DFT results

triclinic CuAlMo2O8 (space group P-1) by the study of doping limits (r2SCAN, against HSE06's band edges) => E_CBM − E_pin for n-type doping 1.50 eV
RbHfAsS (space group P21/m) by DFT (r2SCAN) => cell volume per atom 25.7 Å^3/atom
tetragonal Sr2PtO4 (space group I41/acd), elements: metals by DFT (r2SCAN) => minimum anti-site pair energy 4.90 eV
monoclinic ordered PtGe0.5Si0.5 (001) surface (space group P21/m), sites: 2 by RPA, on RPBE's structures => adsorption energy ΔE_ads of H at the random-phase approximation (RPA) level -0.20 eV, CO adsorption energy (RPA) -0.58 eV, E_ads(H) − E_ads(CO) (RPA) 0.39 eV
monoclinic InAl2Sb3 (space group Cc) by DFT (r2SCAN) => clamped-ion permittivity ε∞ computed with the r2SCAN functional 11.30
orthorhombic Cs2AgI3 (space group Pnma) by r2SCAN+rVV10 => density ρ 4.60 g/cm³, energy relative to competing phases -2 meV/atom, energy of cohesion 2.79 eV atom⁻¹
orthorhombic MgSiN2 by r2SCAN+rVV10 => heat of formation -1.42 eV atom⁻¹
cubic BiInSn6Te8 (space group Fm-3m) by DFT (r2SCAN) => incompressibility 42 GPa
hexagonal SrNi2Pt3 (space group P6/mmm) by DFT (r2SCAN) => total magnetic moment per atom 0.00 μB per atom
monoclinic Cu2NiTiO4 (space group P2/c) by r2SCAN+U => density ρ 5.52 g/cm³, energy relative to competing phases 4 meV/atom; vs experiment: Cu2NiTiO4 (CuFeO2 type, R-3m): density 5.48 g/cm³ (X-ray density)
trigonal Ni2CuGaAl2 (space group P-3m1) by DFT (r2SCAN) => shear modulus 70 GPa, elastic modulus 183 GPa
trigonal BaMgO2 (space group P3121) by r2SCAN+U => density ρ 4.74 g/cm³, energy relative to competing phases 55 meV/atom
orthorhombic Mg4InPTe4 (space group Cmc21), carriers: holes by HSE06 with spin-orbit coupling where it matters, averaged at 300 K, over all directions => ⟨mh*⟩ (HSE06) 1.01 m0
monoclinic MgBe3(CO3)4 (space group C2) by r2SCAN+rVV10 => total magnetic moment per atom 0.00 μB per atom
rhombohedral Ti2Co5Al3 (space group R-3m) by DFT (r2SCAN) => total magnetic moment per atom 0.00 μB per atom
orthorhombic TiS5 (space group Cmcm) by r2SCAN+rVV10 => total magnetic moment per atom 0.00 μB per atom
triclinic BaCaMgWO6 (space group P1) by DFT (r2SCAN) => density ρ 6.38 g/cm³, energy of cohesion 6.04 eV atom⁻¹
orthorhombic InN (010) surface (space group Pnnm) by DFT (r2SCAN) => ionisation energy 5.16 eV
RaSnO3 (space group Pm-3m) by r2SCAN+rVV10 => shear modulus 103 GPa, elastic modulus 253 GPa
trigonal MgPt5Ag3 (space group P31m) by DFT (r2SCAN) => cell volume per atom 15.8 Å^3/atom
orthorhombic MnFeB (031) surface (space group Fmmm) by DFT (r2SCAN) => surface energy per unit area 2.57 J/m^2
rhombohedral KBiO3 (space group R-3) by r2SCAN+rVV10 => total magnetic moment per atom 0.00 μB per atom
Ag16In16TeSe16S15 (space group P1) by HSEsol => total magnetic moment per atom 0.00 μB per atom
β-Sr2SiO4 (space group P21/c) by DFT (r2SCAN) => incompressibility 92 GPa